Relaxed structures from a DFT study of HCOO adsorbed on Ir(111) precovered with 7.8 Cl per nm²

They can include metastable forms and reference structures, such as a clean host or a free molecule. Learned potentials proposed many of the starting structures, and made any amorphous part.

A slab (CCl8HIr96O2), relaxed in rev-vdW-DF2 with the first 64 atoms held:
108
Lattice="10.9144 0 0 -5.4572 9.4522 0 0 0 27.5" pbc="T T F"
Ir 1.364 0.788 6
Ir 4.093 0.788 6
Ir 6.822 0.788 6
Ir 9.55 0.788 6
Ir 0 3.151 6
Ir 2.729 3.151 6
Ir 5.457 3.151 6
Ir 8.186 3.151 6
Ir -1.364 5.514 6
Ir 1.364 5.514 6
Ir 4.093 5.514 6
Ir 6.822 5.514 6
Ir -2.729 7.877 6
Ir 0 7.877 6
Ir 2.729 7.877 6
Ir 5.457 7.877 6
Ir 0 0 8.228
Ir 2.729 0 8.228
Ir 5.457 0 8.228
Ir 8.186 0 8.228
Ir -1.364 2.363 8.228
Ir 1.364 2.363 8.228
Ir 4.093 2.363 8.228
Ir 6.822 2.363 8.228
Ir -2.729 4.726 8.228
Ir 0 4.726 8.228
Ir 2.729 4.726 8.228
Ir 5.457 4.726 8.228
Ir -4.093 7.089 8.228
Ir -1.364 7.089 8.228
Ir 1.364 7.089 8.228
Ir 4.093 7.089 8.228
Ir 0 1.575 10.456
Ir 2.729 1.575 10.456
Ir 5.457 1.575 10.456
Ir 8.186 1.575 10.456
Ir -1.364 3.938 10.456
Ir 1.364 3.938 10.456
Ir 4.093 3.938 10.456
Ir 6.822 3.938 10.456
Ir -2.729 6.301 10.456
Ir 0 6.301 10.456
Ir 2.729 6.301 10.456
Ir 5.457 6.301 10.456
Ir -4.093 8.665 10.456
Ir -1.364 8.665 10.456
Ir 1.364 8.665 10.456
Ir 4.093 8.665 10.456
Ir 1.364 0.788 12.684
Ir 4.093 0.788 12.684
Ir 6.822 0.788 12.684
Ir 9.55 0.788 12.684
Ir 0 3.151 12.684
Ir 2.729 3.151 12.684
Ir 5.457 3.151 12.684
Ir 8.186 3.151 12.684
Ir -1.364 5.514 12.684
Ir 1.364 5.514 12.684
Ir 4.093 5.514 12.684
Ir 6.822 5.514 12.684
Ir -2.729 7.877 12.684
Ir 0 7.877 12.684
Ir 2.729 7.877 12.684
Ir 5.457 7.877 12.684
Ir 0.007 0.008 14.899
Ir 4.089 2.345 14.891
Ir 6.834 2.347 14.891
Ir 9.545 2.349 14.885
Ir 1.378 2.35 14.884
Ir -2.719 4.712 14.937
Ir 0.006 4.739 14.889
Ir 2.728 4.712 14.938
Ir 5.463 4.728 14.862
Ir -4.074 7.089 14.906
Ir 4.084 7.088 14.905
Ir 0.008 9.447 14.939
Ir -1.355 7.081 14.967
Ir 1.366 7.081 14.97
Ir -2.72 9.436 14.961
Ir 2.729 9.439 14.96
Ir 0.007 1.562 17.024
Ir 4.087 3.937 17.05
Ir 5.467 6.278 17.031
Ir 2.741 1.562 17.145
Ir 5.463 1.567 17.051
Ir 8.194 1.562 17.15
Ir -1.383 3.93 17.051
Ir 1.398 3.929 17.054
Ir 6.845 3.939 17.054
Ir -2.746 6.282 17.127
Ir 2.767 6.279 17.13
Ir -4.098 8.666 17.093
Ir -1.353 8.657 17.133
Ir 1.368 8.658 17.128
Ir 4.114 8.664 17.091
Ir 0.01 6.263 17.17
Cl 0.005 3.097 18.904
Cl 5.462 3.162 18.958
Cl 5.465 8.659 19.117
O -1.128 8.742 19.18
O 1.152 8.743 19.179
Cl -3.237 6.06 19.383
Cl 3.253 6.063 19.387
Cl 2.672 1.637 19.462
Cl 8.261 1.638 19.466
Cl 0.009 6.013 19.471
C 0.013 8.748 19.737
H 0.014 8.804 20.837

A slab (CCl8HIr96O2), relaxed in rev-vdW-DF2 with the first 64 atoms held:
108
Lattice="10.9144 0 0 -5.4572 9.4522 0 0 0 27.5" pbc="T T F"
Ir 1.364 0.788 6
Ir 4.093 0.788 6
Ir 6.822 0.788 6
Ir 9.55 0.788 6
Ir 0 3.151 6
Ir 2.729 3.151 6
Ir 5.457 3.151 6
Ir 8.186 3.151 6
Ir -1.364 5.514 6
Ir 1.364 5.514 6
Ir 4.093 5.514 6
Ir 6.822 5.514 6
Ir -2.729 7.877 6
Ir 0 7.877 6
Ir 2.729 7.877 6
Ir 5.457 7.877 6
Ir 0 0 8.228
Ir 2.729 0 8.228
Ir 5.457 0 8.228
Ir 8.186 0 8.228
Ir -1.364 2.363 8.228
Ir 1.364 2.363 8.228
Ir 4.093 2.363 8.228
Ir 6.822 2.363 8.228
Ir -2.729 4.726 8.228
Ir 0 4.726 8.228
Ir 2.729 4.726 8.228
Ir 5.457 4.726 8.228
Ir -4.093 7.089 8.228
Ir -1.364 7.089 8.228
Ir 1.364 7.089 8.228
Ir 4.093 7.089 8.228
Ir 0 1.575 10.456
Ir 2.729 1.575 10.456
Ir 5.457 1.575 10.456
Ir 8.186 1.575 10.456
Ir -1.364 3.938 10.456
Ir 1.364 3.938 10.456
Ir 4.093 3.938 10.456
Ir 6.822 3.938 10.456
Ir -2.729 6.301 10.456
Ir 0 6.301 10.456
Ir 2.729 6.301 10.456
Ir 5.457 6.301 10.456
Ir -4.093 8.665 10.456
Ir -1.364 8.665 10.456
Ir 1.364 8.665 10.456
Ir 4.093 8.665 10.456
Ir 1.364 0.788 12.684
Ir 4.093 0.788 12.684
Ir 6.822 0.788 12.684
Ir 9.55 0.788 12.684
Ir 0 3.151 12.684
Ir 2.729 3.151 12.684
Ir 5.457 3.151 12.684
Ir 8.186 3.151 12.684
Ir -1.364 5.514 12.684
Ir 1.364 5.514 12.684
Ir 4.093 5.514 12.684
Ir 6.822 5.514 12.684
Ir -2.729 7.877 12.684
Ir 0 7.877 12.684
Ir 2.729 7.877 12.684
Ir 5.457 7.877 12.684
Ir 5.467 0.016 14.923
Ir -1.343 2.348 14.9
Ir 1.371 2.371 14.882
Ir 4.073 2.366 14.893
Ir 6.819 2.357 14.875
Ir -2.73 4.731 14.867
Ir 0.01 4.729 14.915
Ir 5.462 4.735 14.939
Ir -4.083 7.091 14.95
Ir -1.35 7.104 14.899
Ir -2.723 9.443 14.88
Ir 5.447 9.423 14.894
Ir 2.734 4.739 14.975
Ir 1.383 7.084 14.969
Ir 4.095 7.081 14.989
Ir 2.728 9.436 14.951
Ir -0.009 1.571 17.035
Ir 2.732 1.574 17.026
Ir -1.341 3.907 17.023
Ir 6.846 3.946 17.04
Ir 5.438 1.607 17.067
Ir 8.182 1.562 17.063
Ir 1.352 3.923 17.142
Ir 4.097 3.92 17.101
Ir -2.703 6.317 17.077
Ir 0.001 6.305 17.082
Ir -4.074 8.637 17.063
Ir -1.344 8.687 17.085
Ir 1.338 8.696 17.13
Ir 2.731 6.291 17.196
Ir 5.507 6.287 17.157
Ir 4.088 8.684 17.155
Cl 1.499 0.674 18.955
Cl 8.071 2.971 19.036
Cl 4.714 2.733 19.15
Cl -1.321 5.931 19.09
O 1.059 8.82 19.203
O -1.217 8.851 19.167
Cl 1.112 3.706 19.437
Cl 5.933 6.178 19.427
Cl 4.07 9.033 19.43
Cl 2.668 6.275 19.468
C -0.085 8.868 19.741
H -0.101 8.933 20.843

A slab (CCl8HIr96O2), relaxed in rev-vdW-DF2 with the first 64 atoms held:
108
Lattice="10.9144 0 0 -5.4572 9.4522 0 0 0 27.5" pbc="T T F"
Ir 1.364 0.788 6
Ir 4.093 0.788 6
Ir 6.822 0.788 6
Ir 9.55 0.788 6
Ir 0 3.151 6
Ir 2.729 3.151 6
Ir 5.457 3.151 6
Ir 8.186 3.151 6
Ir -1.364 5.514 6
Ir 1.364 5.514 6
Ir 4.093 5.514 6
Ir 6.822 5.514 6
Ir -2.729 7.877 6
Ir 0 7.877 6
Ir 2.729 7.877 6
Ir 5.457 7.877 6
Ir 0 0 8.228
Ir 2.729 0 8.228
Ir 5.457 0 8.228
Ir 8.186 0 8.228
Ir -1.364 2.363 8.228
Ir 1.364 2.363 8.228
Ir 4.093 2.363 8.228
Ir 6.822 2.363 8.228
Ir -2.729 4.726 8.228
Ir 0 4.726 8.228
Ir 2.729 4.726 8.228
Ir 5.457 4.726 8.228
Ir -4.093 7.089 8.228
Ir -1.364 7.089 8.228
Ir 1.364 7.089 8.228
Ir 4.093 7.089 8.228
Ir 0 1.575 10.456
Ir 2.729 1.575 10.456
Ir 5.457 1.575 10.456
Ir 8.186 1.575 10.456
Ir -1.364 3.938 10.456
Ir 1.364 3.938 10.456
Ir 4.093 3.938 10.456
Ir 6.822 3.938 10.456
Ir -2.729 6.301 10.456
Ir 0 6.301 10.456
Ir 2.729 6.301 10.456
Ir 5.457 6.301 10.456
Ir -4.093 8.665 10.456
Ir -1.364 8.665 10.456
Ir 1.364 8.665 10.456
Ir 4.093 8.665 10.456
Ir 1.364 0.788 12.684
Ir 4.093 0.788 12.684
Ir 6.822 0.788 12.684
Ir 9.55 0.788 12.684
Ir 0 3.151 12.684
Ir 2.729 3.151 12.684
Ir 5.457 3.151 12.684
Ir 8.186 3.151 12.684
Ir -1.364 5.514 12.684
Ir 1.364 5.514 12.684
Ir 4.093 5.514 12.684
Ir 6.822 5.514 12.684
Ir -2.729 7.877 12.684
Ir 0 7.877 12.684
Ir 2.729 7.877 12.684
Ir 5.457 7.877 12.684
Ir 5.477 0 14.895
Ir -1.363 2.362 14.887
Ir 1.377 2.366 14.879
Ir 4.101 2.376 14.937
Ir 0.001 4.738 14.881
Ir 8.18 4.717 14.946
Ir -1.369 7.111 14.897
Ir 1.362 7.068 14.923
Ir 2.719 9.436 14.894
Ir 5.454 9.433 14.87
Ir -2.717 9.451 14.872
Ir 6.822 2.361 14.958
Ir 2.741 4.726 14.953
Ir 5.465 4.722 14.991
Ir 4.102 7.074 14.961
Ir 6.822 7.08 14.956
Ir 0.006 1.565 16.984
Ir 2.719 1.594 17.036
Ir 5.482 1.559 17.093
Ir 8.19 1.553 17.078
Ir -1.342 3.92 17.065
Ir 1.356 3.95 17.079
Ir -2.711 6.322 17.096
Ir -0.037 6.318 17.067
Ir 2.715 6.29 17.117
Ir 1.385 8.618 17.09
Ir -4.07 8.654 17.069
Ir -1.335 8.691 17.06
Ir 4.098 8.659 17.078
Ir 4.078 3.923 17.171
Ir 6.86 3.909 17.167
Ir 5.482 6.322 17.168
Cl 1.529 0.616 19.033
Cl 4.685 0.603 19.117
Cl 9.179 0.606 19.096
Cl 0.056 3.671 19.109
O 2.532 6.386 19.181
Cl -1.442 6.507 19.154
O 1.412 8.357 19.176
Cl 7.152 3.688 19.44
Cl 3.831 3.753 19.444
Cl 5.613 6.669 19.443
C 1.95 7.361 19.739
H 1.91 7.337 20.841

A slab (CCl8HIr96O2), relaxed in rev-vdW-DF2 with the first 64 atoms held:
108
Lattice="10.9144 0 0 -5.4572 9.4522 0 0 0 27.5" pbc="T T F"
Ir 1.364 0.788 6
Ir 4.093 0.788 6
Ir 6.822 0.788 6
Ir 9.55 0.788 6
Ir 0 3.151 6
Ir 2.729 3.151 6
Ir 5.457 3.151 6
Ir 8.186 3.151 6
Ir -1.364 5.514 6
Ir 1.364 5.514 6
Ir 4.093 5.514 6
Ir 6.822 5.514 6
Ir -2.729 7.877 6
Ir 0 7.877 6
Ir 2.729 7.877 6
Ir 5.457 7.877 6
Ir 0 0 8.228
Ir 2.729 0 8.228
Ir 5.457 0 8.228
Ir 8.186 0 8.228
Ir -1.364 2.363 8.228
Ir 1.364 2.363 8.228
Ir 4.093 2.363 8.228
Ir 6.822 2.363 8.228
Ir -2.729 4.726 8.228
Ir 0 4.726 8.228
Ir 2.729 4.726 8.228
Ir 5.457 4.726 8.228
Ir -4.093 7.089 8.228
Ir -1.364 7.089 8.228
Ir 1.364 7.089 8.228
Ir 4.093 7.089 8.228
Ir 0 1.575 10.456
Ir 2.729 1.575 10.456
Ir 5.457 1.575 10.456
Ir 8.186 1.575 10.456
Ir -1.364 3.938 10.456
Ir 1.364 3.938 10.456
Ir 4.093 3.938 10.456
Ir 6.822 3.938 10.456
Ir -2.729 6.301 10.456
Ir 0 6.301 10.456
Ir 2.729 6.301 10.456
Ir 5.457 6.301 10.456
Ir -4.093 8.665 10.456
Ir -1.364 8.665 10.456
Ir 1.364 8.665 10.456
Ir 4.093 8.665 10.456
Ir 1.364 0.788 12.684
Ir 4.093 0.788 12.684
Ir 6.822 0.788 12.684
Ir 9.55 0.788 12.684
Ir 0 3.151 12.684
Ir 2.729 3.151 12.684
Ir 5.457 3.151 12.684
Ir 8.186 3.151 12.684
Ir -1.364 5.514 12.684
Ir 1.364 5.514 12.684
Ir 4.093 5.514 12.684
Ir 6.822 5.514 12.684
Ir -2.729 7.877 12.684
Ir 0 7.877 12.684
Ir 2.729 7.877 12.684
Ir 5.457 7.877 12.684
Ir 5.446 0.011 14.895
Ir 8.171 0.01 14.921
Ir -1.337 2.358 14.89
Ir 6.82 2.362 14.884
Ir -2.717 4.735 14.896
Ir -0.001 4.729 14.945
Ir 2.726 4.723 14.945
Ir 5.476 4.71 14.889
Ir -4.088 7.096 14.948
Ir -1.38 7.09 14.902
Ir 1.368 7.078 14.863
Ir 4.106 7.08 14.878
Ir 5.453 9.444 14.93
Ir 2.724 0.004 14.966
Ir 1.376 2.365 14.973
Ir 4.086 2.357 14.964
Ir 6.83 3.935 17.017
Ir 1.358 8.687 17.023
Ir 0.002 1.542 17.109
Ir 8.211 1.552 17.055
Ir -1.335 3.942 17.062
Ir 4.112 3.948 17.097
Ir -0.003 6.284 17.06
Ir 2.739 6.312 17.062
Ir 5.474 6.268 17.073
Ir 4.073 8.64 17.068
Ir -4.12 8.66 17.129
Ir -1.384 8.67 17.069
Ir 2.755 1.588 17.179
Ir 5.495 1.574 17.153
Ir 1.36 3.969 17.152
Ir -2.734 6.303 17.162
Cl 8.409 3.082 18.971
Cl -0.056 7.854 18.96
Cl 5.01 4.914 19.116
Cl 3.279 7.688 19.135
O -0.102 1.277 19.171
O -4.434 8.743 19.186
Cl 5.832 1.503 19.449
Cl 1.179 4.348 19.427
Cl 2.866 1.629 19.467
Cl -2.742 6.245 19.471
C 0.438 0.274 19.733
H 0.352 0.232 20.832

A slab (Cl8Ir96), relaxed in rev-vdW-DF2 with the first 64 atoms held:
104
Lattice="10.9144 0 0 -5.4572 9.4522 0 0 0 27.5" pbc="T T F"
Ir 1.364 0.788 6
Ir 4.093 0.788 6
Ir 6.822 0.788 6
Ir 9.55 0.788 6
Ir 0 3.151 6
Ir 2.729 3.151 6
Ir 5.457 3.151 6
Ir 8.186 3.151 6
Ir -1.364 5.514 6
Ir 1.364 5.514 6
Ir 4.093 5.514 6
Ir 6.822 5.514 6
Ir -2.729 7.877 6
Ir 0 7.877 6
Ir 2.729 7.877 6
Ir 5.457 7.877 6
Ir 0 0 8.228
Ir 2.729 0 8.228
Ir 5.457 0 8.228
Ir 8.186 0 8.228
Ir -1.364 2.363 8.228
Ir 1.364 2.363 8.228
Ir 4.093 2.363 8.228
Ir 6.822 2.363 8.228
Ir -2.729 4.726 8.228
Ir 0 4.726 8.228
Ir 2.729 4.726 8.228
Ir 5.457 4.726 8.228
Ir -4.093 7.089 8.228
Ir -1.364 7.089 8.228
Ir 1.364 7.089 8.228
Ir 4.093 7.089 8.228
Ir 0 1.575 10.456
Ir 2.729 1.575 10.456
Ir 5.457 1.575 10.456
Ir 8.186 1.575 10.456
Ir -1.364 3.938 10.456
Ir 1.364 3.938 10.456
Ir 4.093 3.938 10.456
Ir 6.822 3.938 10.456
Ir -2.729 6.301 10.456
Ir 0 6.301 10.456
Ir 2.729 6.301 10.456
Ir 5.457 6.301 10.456
Ir -4.093 8.665 10.456
Ir -1.364 8.665 10.456
Ir 1.364 8.665 10.456
Ir 4.093 8.665 10.456
Ir 1.364 0.788 12.684
Ir 4.093 0.788 12.684
Ir 6.822 0.788 12.684
Ir 9.55 0.788 12.684
Ir 0 3.151 12.684
Ir 2.729 3.151 12.684
Ir 5.457 3.151 12.684
Ir 8.186 3.151 12.684
Ir -1.364 5.514 12.684
Ir 1.364 5.514 12.684
Ir 4.093 5.514 12.684
Ir 6.822 5.514 12.684
Ir -2.729 7.877 12.684
Ir 0 7.877 12.684
Ir 2.729 7.877 12.684
Ir 5.457 7.877 12.684
Ir 0.007 0.011 14.907
Ir 5.464 0.01 14.908
Ir 4.086 2.349 14.898
Ir 9.544 2.35 14.898
Ir 1.377 2.351 14.898
Ir 6.834 2.351 14.898
Ir 0.007 4.737 14.908
Ir 5.464 4.738 14.908
Ir -4.081 7.078 14.899
Ir -1.371 7.075 14.898
Ir 1.377 7.077 14.898
Ir 4.086 7.076 14.9
Ir 2.733 4.704 14.953
Ir 8.19 4.705 14.953
Ir -2.724 9.43 14.953
Ir 2.733 9.431 14.953
Ir 0.009 1.545 17.062
Ir 2.741 1.544 17.146
Ir 5.465 1.546 17.062
Ir 8.196 1.545 17.146
Ir -1.373 3.932 17.075
Ir 1.391 3.932 17.078
Ir 4.084 3.931 17.075
Ir 6.848 3.932 17.079
Ir -2.717 6.271 17.146
Ir 0.009 6.27 17.061
Ir 2.739 6.27 17.147
Ir 5.465 6.272 17.064
Ir -4.066 8.659 17.079
Ir -1.372 8.657 17.075
Ir 1.39 8.658 17.078
Ir 4.083 8.659 17.076
Cl 0.007 3.175 18.978
Cl 5.464 3.174 18.979
Cl 0.006 7.905 18.982
Cl 5.464 7.896 18.979
Cl 2.732 1.319 19.46
Cl 8.196 1.32 19.46
Cl -2.72 6.046 19.46
Cl 2.733 6.046 19.46
